According to revPBE+D3(BJ), a neutral selenium-site vacancy ($\mathrm{V_{Se}}$) (site 2 of 2) in In$_{3}$GaSe$_{2}$S$_{2}$ [P3m1, #156] (32 atoms per supercell, pure elements as reference) (remark: doubtful: it includes the strain energy of another functional's geometry) has a formation energy of 2.06 eV.

According to PET-OMat-S (machine-learned potential), ZnCdNi$_{4}$O$_{8}$ [F$\bar{4}$3m, #216] (remark: doubtful: the cell and its end members may not have kept one structure) has an energy of mixing from CdNi2O4 and ZnNi2O4 in the Fd-3m structure of 12.85 meV/atom.

At the DFT (PBEsol) level, a titanium-for-aluminum substitution ($\mathrm{Ti_{Al}}$) (next to 4 P) in Al$_{3}$P$_{2}$As [P3m1, #156] (1 of 12 replaced) shows a net spin moment of the cell of 0.997 μB and a largest spin moment on one atom of 0.710 μB.

At the DFT (PBEsol) level, a neutral phosphorus-site vacancy ($\mathrm{V_{P}}$) in ThCr2Si2-type LaCo$_{2}$P$_{2}$ [I4/mmm, #139] (cell size N$_{atoms}$ = 25) shows a mean outward shift of the defect site's first shell of neighbours of 0.039 Å and a largest shift of a host atom of 0.109 Å.